Computed values

Task: estimate the r2SCAN+rVV10 result for Nb (110) deposited on TiO2-terminated BaTiO3 (001).
Answer: interlayer distance at the interface 1.81 angstrom